Simulation summary

## MAX-phase Mo2GaC, +1% uniaxial strain along [1-100]
r2SCAN meta-GGA results
volume: 13.3 Å³ per atom

## BeAu2SiSe4 (space group I-42m, tetragonal)
PET-OMAD-S (machine-learned potential) results
volume: 21.8 Å³ per atom

## PtNi2Si4 (space group R-3m, rhombohedral), at 3 GPa
MACE-MPA-0 (machine-learned potential) results
lowest optical phonon at the zone centre (negative if imaginary): 81.18 cm⁻¹

## Cs2SrOsO6 (space group Fm-3m)
DFT-LDA results
birefringence (extraordinary less ordinary index): 0.000

## WRu3Si4 (space group R3, rhombohedral)
GAM results
volume: 12.8 Å³ per atom

## Ti4RuAlC2 (space group P-6m2, hexagonal)
r2SCAN meta-GGA results
energy of formation: -0.75 eV per atom

## titanium orthosilicate (space group Cmmm, orthorhombic), at 15 GPa
rigid-ion Morse (force field) results
volume: 8.9 Å³ per atom

## Pt8Pd2ZnHg (space group I4/mmm, tetragonal), on the lattice of Pt8Ni2ZnHg
DFT (PBEsol) results
density of states within about 0.4 eV of the Fermi level: 1.075 states/eV per atom

## AgAlS2 (space group P3m1)
PET-OMat-S+D3(BJ) (machine-learned potential) results
energy of formation: -0.80 eV per atom

## B2NP (space group I-42d, tetragonal)
DFT (PBEsol) results
bulk modulus: 243 GPa

## La4Fe2Zn2BC (space group I4/mmm)
PBEsol+SOC results
net moment: 0.06 μB per atom

## Al5P4Sb (space group I-4, tetragonal)
PET-MAD-S 1.6 (machine-learned potential) results
shear modulus (Hill average): 42.66 GPa
Young's modulus (Hill average): 106.6 GPa
elastic constant C11: 118.6 GPa
elastic constant C12: 41.97 GPa
elastic constant C13: 51.92 GPa
elastic constant C33: 109.3 GPa

## lead(II,IV) oxide (space group Pbam, orthorhombic), +0.75% biaxial strain in the (100) plane
DFT (PBEsol) results
energy relative to the unstrained cell: 0.814 meV/atom
mean in-plane stress, positive in tension: 1.030 GPa

## Cd3PbSeTe3 (space group R3m)
DFT-LDA results
hole mass (harmonic mean over directions): 0.430 m_e

## Ca4Au4As3P (space group Fmm2, orthorhombic)
DFT (PBEsol) results
bulk modulus: 70 GPa

## ZrTiZn4 (space group F-43m), +2.25% biaxial strain in the (001) plane
PET-OMat-S (machine-learned potential) results
lowest optical phonon at the zone centre (negative if imaginary): 88.51 cm⁻¹

## CdBe4S2Se3 (space group Imm2, orthorhombic)
rVV10 results
energy of formation: -0.82 eV per atom

## Pb7HgTe8 (space group Pmmm)
HSE06 hybrid DFT results
lattice constant a: 4.565 Å
lattice constant b: 6.506 Å
lattice constant c: 18.21 Å
density: 8.202 g/cm³
mean distance to the nearest neighbour: 3.200 Å

## PdNi2Al (space group P4/mmm), at 2.5 GPa
revTPSS results
density of states within about 0.2 eV of the Fermi level: 0.728 states/eV per atom
mean Fermi velocity: 2.925 10⁵ m/s
spin polarisation near the Fermi level: -55.23 %
largest spin moment on one atom: 0.352 μB

## MoSSe (space group Pnma, orthorhombic)
HSE06 hybrid DFT results
energy of formation: -0.39 eV per atom

## Ga3AlN4 (space group Pm)
mBJ results
theoretical band gap: 3.58 eV
measured: Al0.25Ga0.75N (alloy): optical gap = 4.2 eV (film, nanostructure, 10 K, approximate absorption edge, waveguide layer in GaN quantum dot heterostructure, photoluminescence excitation)

## Mn2FeAl (space group F-43m, cubic)
r2SCAN meta-GGA results
volume: 13.4 Å³ per atom

## Fe6Al3VSi2 (space group Cmmm, orthorhombic), -0.8% uniaxial strain along [001]
r2SCAN meta-GGA results
longest distance from Al to its first shell of neighbours: 2.800 Å
mean transverse strain: 0.195 %

## cubic zirconium trialuminide
HISS results
theoretical band gap: 0.00 eV
measured: ZrAl3 (tetragonal, I4/mmm): band gap = 0 eV (a metal, no gap)